Simulation summary

Calculations on tetragonal (P42/nmc) HfO2 co-doped with 3.12 at.% Y and 3.12 at.% Nb (cation basis) (zero stress, one Hf30YNbO64 special quasirandom structure (SQS)) with LDA (remark: not checked against measurements) yield an average high-frequency dielectric constant ε∞ of 5.25.
Calculations on an O atom (bonded to 2 In and 1 Ga; 3.84 Å from the defect) at interstitial H (charge -1; as H on metal; nearest metals In at 1.8 Å, In at 2.0 Å, In at 2.9 Å, In at 3.0 Å and Ga at 3.0 Å) in amorphous oxide with a metal composition of In:Ga:Zn = 4:1:1 with r²SCAN (remark: such values missed their lab check; a learned potential made the glass; usually not the lowest form at this charge) yield a ¹⁷O NMR quadrupolar coupling parameter C_Q of 5.24 MHz and a quadrupolar asymmetry parameter ηQ of 0.39.
Calculations on a Zn atom (bonded to 4 O at 1.90 to 2.08 Å) in a-InZnO (In:Zn = 1:3) (defect-free quenched configuration #2) with r²SCAN with semicore states (remark: such values missed their lab check; a learned potential made the glass) yield a ⁶⁷Zn NQCC (C_Q) of -29.2 MHz.
With PW6B95-D3(BJ)//ωB97X-D3(BJ), we obtain for the post-reaction complex of the ligand exchange TaI5 + AlCl3 → TaClI4 + AlCl2I in the gas phase (singlet spin state) (remark: not checked against measurements) an enthalpy relative to the separated reactants at 298 K of -105.4 kJ/mol.
Calculations on an O atom (bonded to 1 In, 1 Ga and 1 Zn; 3.43 Å from the defect) at interstitial H (charge -1; as a hydroxyl; nearest metals Zn at 2.6 Å, In at 2.7 Å, In at 2.8 Å, In at 3.0 Å and Ga at 3.2 Å) in amorphous oxide with a metal composition of In:Ga:Zn = 2:2:1 with HSE06 on r²SCAN geometries (remark: such values missed their lab check; a learned potential made the glass; metals trap two of the electrons, and in HSE06 such forms are almost never as stable as charge +1; includes a lasting rearrangement of the glass) yield a ¹⁷O NMR quadrupolar coupling parameter C_Q of 5.04 MHz.
Calculations on gaseous GeH(OMe)2 (name: hydridodimethoxogermanium) with ωB97M-V//ωB97X-D3(BJ) yield a weight of Ge-centered 4p orbitals in the vertical-ionization hole orbital of 38 %, a weight of O-centered 2p orbitals in the vertical-ionization hole orbital of 27 %, a weight of Ge-centered 4s orbitals in the vertical-ionization hole orbital of 18 %, a weight of H-centered 1s orbitals in the vertical-ionization hole orbital of 12 %, a weight of the vertical-ionisation hole orbital outside the span of the occupied free-atom shells of 4 % and a √⟨r²⟩ of the orbital emptied upon vertical ionization of 1.8 Å.
Calculations on gaseous GaClI (name: chloroiodogallium) with binary-encounter-Bethe (BEB) theory on Hartree-Fock orbitals with an ωB97M-V threshold (remark: not checked against measurements) yield a σ_ion (total, electron impact, 10 eV) of 0.153 Å², a σ_ion (total, electron impact, 12 eV) of 0.878 Å², a σ_ion (total, electron impact, 15 eV) of 2.77 Å², a σ_ion (total, electron impact, 20 eV) of 5.67 Å², a σ_ion (total, electron impact, 30 eV) of 8.91 Å² and a σ_ion (total, electron impact, 50 eV) of 11.0 Å².
Calculations on a Ga atom (with a share of the trapped electrons; neighbours O at 1.85, 1.87 and 1.93 Å; nearest metal In at 2.70 Å; 1.64 Å from the defect) at an O vacancy (charge 0; the missing O was bonded to 2 In, 1 Ga and 1 Zn; nearest metals Ga at 1.6 Å, In at 1.8 Å, Zn at 2.3 Å, In at 2.7 Å and In at 3.5 Å) in amorphous oxide with a metal composition of In:Ga:Zn = 5:1:6 with LAK on r²SCAN geometries (remark: such values missed their lab check; a learned potential made the glass; the sign means little, as η is near 1) yield a nuclear quadrupole coupling constant C_Q of ⁷¹Ga of -15.4 MHz and a quadrupolar asymmetry parameter ηQ of 0.98.
With HSE06 (relaxed in HSE06), we obtain for vacant O site in amorphous Ga–Zn oxide (Ga:Zn = 1:2) (remark: a learned potential made the glass; not checked against measurements) a standard deviation over samples of the barrier to long-range migration out of the deepest site, charge state +2 of 0.25 eV.
Calculations on Ru interstitial migration in Ti3SiC2 (titanium silicon carbide) (P63/mmc) with RPBE on r²SCAN geometries (remark: not checked against measurements) yield a migration energy in the (001) plane of 0.86 eV, an upper limit on the migration energy for diffusion in all three dimensions of 7.98 eV and a dissolution energy of Ru at the rate-limiting saddle point (reference: bulk ruthenium) of 1.54 eV.
With B2GP-PLYP-D3(BJ)//ωB97X-D3(BJ), we obtain for the gas-phase dissociative ionization e⁻ + TaCl2(NMe2) → TaCl2⁺ + NMe2 + 2 e⁻ (remark: not checked against measurements; a ground state's spin is unsure) a reaction threshold energy from thermochemistry at 0 K of 11.88 eV.
Calculations on PtPb2 intermetallic (I4/mcm) (geometry optimized at the r²SCAN level) with r²SCAN + Boltzmann transport with a constant relaxation time (remark: this method missed its lab check on Hall coefficients for a constant mean free path; the mean Hall coefficient's sign depends on the scattering that is assumed) yield an ordinary Hall effect (OHE) coefficient in a weak a-axis magnetic field at 295 K (negative for electrons) of -0.111 ×10⁻¹⁰ m³/C, a 295 K low-field ordinary Hall coefficient (B along c, electrons negative, holes positive) of -1.07 ×10⁻¹⁰ m³/C and an orientationally averaged weak-field ordinary Hall coefficient at 295 K of -0.430 ×10⁻¹⁰ m³/C.